Cd₅STeSe₃ (Cm) was studied in PBEsol, where its density of states within about 0.4 eV of the Fermi level equals 0.246 states/eV per atom.
InCd₃Ir₂Sr₄ (Cm) was studied in optB88-vdW, where its density of states within about 0.4 eV of the Fermi level equals 0.580 states/eV per atom.
Within r2SCAN, LaCd3 (P63/mmc) is found to have a density of states within about 0.4 eV of the Fermi level of 0.670 states/eV per atom.
V3AlC2 (P63/mmc) was studied in PBEsol, where its density of states within about 0.4 eV of the Fermi level equals 0.497 states/eV per atom.
Within LDA, a tin substitutional on silicon in ε-FeSi-type NiSi (6.25% Sn doping) is found to have a density of states within about 0.4 eV of the Fermi level of 0.361 states/eV per atom.
A selenium substitutional on bromine (site 1 of 2) in WRb₂ClBr₅ (I4mm) (on 1 of 20 sublattice sites) was studied in r²SCAN-L, where its density of states within about 0.4 eV of the Fermi level equals 0.726 states/eV per atom.
Within HISS, a nickel substitutional on germanium in Al₃CuMg₃Ge₂ (P31m) (on 1 of 6 sublattice sites) is found to have a density of states within about 0.4 eV of the Fermi level of 0.208 states/eV per atom.
Zr3Ti2Sb3 (P63/mcm) was studied in rev-vdW-DF2, where its density of states within about 0.4 eV of the Fermi level equals 0.913 states/eV per atom.